Computed values

## TiI4 adsorbed on bare TiN(100), coverage 0.86 per nm², intact
vdW-DF2 results
shortest bond from adsorbate Ti to surface N: 2.00 Å